- MgAs2O6 (space group C2/c): r2SCAN hole self-trapping energy 0.96 eV, separation between the STH level and the top of the valence band 2.56 eV, O-centered hole polaron level depth 2.56 eV
- W5N6 (space group P63/mcm), (11-23) surface: r2SCAN+rVV10 specific surface energy 3.12 J m-2
- TiV₄₇Ga₁₅BC₁₆ (01-1) surface (space group P1): r2SCAN specific surface energy 2.52 J m-2
- CaZn₂N₂ (space group P-3m1): HSE06 average volume per atom 12.3 Å^3/atom
- Rb2NaLiSrCa3I12 (space group C2): r2SCAN+rVV10 heat of formation -1.73 eV per atom
- Rh₂InSn₂ (space group P-3m1): r2SCAN ρ 9.57 g/cc, energy relative to competing phases 11 meV per atom, atomisation energy per atom 4.42 eV per atom, DOS at E_F 0.24 per eV per atom
- Lu₂Ge₂O₇ (space group P4₁2₁2): r2SCAN energy relative to competing phases 18 meV per atom
- Al₄IrF₁₅ (01-12) surface (space group R-3c): r2SCAN specific surface energy 1.21 J m-2